DFT results

Calculations on CsOH·2H2O (P4mm) (compare: structure) with RPBE against the same structure yield a RPBE energy relative to the lower-energy structure reported for its trial of 4 meV/atom.
Calculations on ZnAl2Se4 (Amm2) (compare: structure) with RPBE against the same structure yield a RPBE energy relative to the lower-energy structure reported for its trial of 43 meV/atom.
Calculations on c-BN (compare: structure) with RPBE against the same structure yield a RPBE energy relative to the lower-energy structure reported for its trial of 148 meV/atom.
Calculations on CaCu2S2 (I41/amd) (compare: structure) with RPBE against the same structure yield a RPBE energy relative to the lower-energy structure reported for its trial of -10 meV/atom.
Calculations on trirutile-type MgTa2O6 (compare: structure) with RPBE against the same structure yield a RPBE energy relative to the lower-energy structure reported for its trial of 9 meV/atom.
Calculations on Li2BeH4 (R-3) (compare: structure) with RPBE against the same structure yield a RPBE energy relative to the lower-energy structure reported for its trial of 28 meV/atom.